Calculations on trigonal TaNbN2 (P-3m1, no. 164) with PET-OMat-S (machine-learned potential) yield an incompressibility of 314 GPa. With SevenNet-l3i5 (machine-learned potential), we obtain for trigonal Ti2Nb3ZrN6 (P3m1, no. 156) an incompressibility of 273 GPa. With PET-OMat-S (machine-learned potential), we obtain for InGa2As2Sb (P3m1) an incompressibility of 46 GPa. With SevenNet-0 (machine-learned potential), we obtain for rhombohedral InGa2AlO6 (R3, no. 146) an incompressibility of 182 GPa.